Calculated properties

gaseous LaCl2(SH), name: dichloro(sulfanyl)lanthanum; ωB97M-V without VV10//ωB97X-D3(BJ); dipole moment μ: 0.89 D
isolated neutral Zn–Cs diatomic system, lowest electronic state found, spin-unrestricted; scalar-relativistic r²SCAN; S² expectation value at an internuclear distance of 0.7 Å: 0.75; S² expectation value at an internuclear distance of 0.8 Å: 0.82; S² expectation value at an internuclear distance of 0.9 Å: 0.78; S² expectation value at an internuclear distance of 1 Å: 0.77; S² expectation value at an internuclear distance of 1.1 Å: 0.77; S² expectation value at an internuclear distance of 1.2 Å: 0.77
gas-phase dissociative attachment (e + SiCl(OSiH3) → SiH3O + SiCl⁻); r²SCAN-D4//ωB97X-D3(BJ) (remark: not checked against measurements); 0 K thermochemical threshold energy: 3.86 eV
adsorbate-free Al(111), C atom (bonded to 3 H and Si; one of 3 alike) of intact adsorbed SiMe3(NMe2), coverage 0.91 per nm²; r²SCAN on r²SCAN+rVV10 geometries; initial-state Bader charge of C (no core hole): -0.76 e; peak-to-peak variation of the initial-state carbon 1s shift among like atoms: 0.23 eV
the reaction Si2H6* → SiH3SiH2* + H* on Si-terminated MnP-type RhSi(011) (axes b < a < c); harmonic transition-state theory on RPBE//rev-vdW-DF2 (remark: no saddle, as the path falls straight to the products); log10 of the rate constant of the forward reaction in s⁻¹ at 200 °C: 12.2; log10 of the rate constant of the forward reaction in s⁻¹ at 300 °C: 12.3; log10 of the rate constant of the forward reaction in s⁻¹ at 400 °C: 12.4; log10 of the reactive sticking coefficient at 300 °C: -5.7
Si27C18O45H54 model of organosilicate glass (SiCOH) with a methyl-to-silicon ratio of 2:3, reaction Si-O + CH3OH → Si-OCH3 + H-O of one molecule with one Si-O bond, at one 1.62 Å bond picked as typical, with the attacked Si bonded to 3 O and 1 C, and the leaving O to 2 Si at an angle of 150° to the bond; transition-state theory on r²SCAN+rVV10 (remark: not checked against measurements; the glass is a bond-switching model; no tunnelling or back reaction); log10 of the pre-exponential factor in s⁻¹ at 900 °C, including the zero-point contribution: 11.4
the reaction NH3* + F* → NH2* + HF* on Al/Ir-terminated IrAl(110); harmonic transition-state theory on RPBE//rev-vdW-DF2 (remark: a lower minimum lies just before the saddle); log10 k_fwd (s⁻¹ per site, unit coverages) at 200 °C: -0.5; log10 k_fwd (s⁻¹ per site, unit coverages) at 300 °C: 1.6; log10 k_fwd (s⁻¹ per site, unit coverages) at 400 °C: 3.1
CH3CH(CH3)O adsorbed on Si-terminated C54-TiSi2(111); RPBE//rev-vdW-DF2 (remark: the same calculation in rev-vdW-DF2 missed its lab check); energy of formation from CH4(g), H2O(g) and H2(g): 2.26 eV
an O vacancy near the interface of amorphous SiO2 on amorphous InGaZnO4, 3.3 Å into the amorphous InGaZnO4 from interface 1; TASK (remark: one site in one model; the glass itself may hold the carrier; includes a wider rearrangement of the stack; a lower structure may be missing; the same calculation in HSE06 missed its lab check); +2/0 trap level above the valence band edge of amorphous InGaZnO4: 2.14 eV
β-Si3N4(0001) with 6.0 NH2 and 6.0 NH per nm², C atom (in C4H8O; bonded to 3 H and C) of reacted butanal (turned into C4H10NO (with NH2 from the slab, on Si)), coverage 0.67 per nm²; r²SCAN ΔSCF on r²SCAN+rVV10 geometries (remark: not checked against measurements; other products may be lower); core-level C 1s binding-energy shift (relative to C bonded to 3 H and C in gaseous butanal): -1.19 eV; initial-state part of the C 1s shift (relative to C bonded to 3 H and C in gaseous butanal): -0.25 eV; final-state (screening) part of the C 1s shift (relative to C bonded to 3 H and C in gaseous butanal): -0.94 eV
anatase TiO2 co-doped with 1 Zn and 1 W on Ti sites per 8 formula units, lowest arrangement found, stress-free, space group P-42m; DD-PBE0 on r²SCAN+rVV10 geometries (remark: not checked against measurements); calculated electronic band gap: 3.6 eV
gas-phase ion-pair formation e⁻ + IrCp(thf) → Ir(thf)⁺ (rearranged) + Cp⁻ + e⁻, thf: tetrahydrofuran; ωB97M-V//ωB97X-D3(BJ) (remark: not checked against measurements; a ground state's spin is unsure); 0 K thermochemical threshold energy: 7.08 eV
H interstitial in amorphous In-Ga-Zn-O (In:Ga:Zn = 1:3:2), mean over sites; HISS (remark: a learned potential made the glass; not checked against measurements; in r2SCAN it would probably ionise first at some sites); lowest single-jump barrier, M–H → M′–H, charge -1: 0.83 eV
Ru(0001)-(2×2) with 0.25 ML of O in hcp sites, surface Ru atom (bonded to 9 Ru, and to Cl of the adsorbate; 1.2 Å below the adsorbate-free surface's top heavy atom) beside intact adsorbed SiH2Cl2, coverage 0.99 per nm²; PBEsol ΔSCF on r²SCAN+rVV10 geometries (remark: its lab check passed, but had no case like this; at best metastable, as a reacted form is lower); Ru 3d5/2 XPS peak position on a Fermi-referenced binding-energy scale calibrated with one measured line: 279.66 eV; ruthenium 3d5/2 core-electron binding energy shift (ΔCEBE) from the same level in the substrate: -0.33 eV
reaction cyclo[CCCHCHCH]* → CHCHCCCH* on Co/Si-terminated CoSi(100) precovered with 16.2 Si per nm², 1.17 nm² cell; harmonic transition-state theory on r²SCAN+rVV10//rev-vdW-DF2 (remark: the same calculation in rev-vdW-DF2 missed its lab check on clean surfaces' barriers; the surface itself rearranges; the layer rearranges into a lower form than its reference; an adsorbed state may be short-lived; the barrier may be far too high, as the path may not begin at the reactant's lowest pose; the layer is metastable; the slab's lower magnetic state isn't used); log10 of the reverse rate coefficient in s⁻¹ at 300 °C: -2.0
cubic Mo3Al (Pm-3n), off-center substitutional C at the Mo site; PBEsol + defect scattering theory (remark: not checked against measurements); dρ_0/dc (c → 0): 38.9 μΩ cm per at.%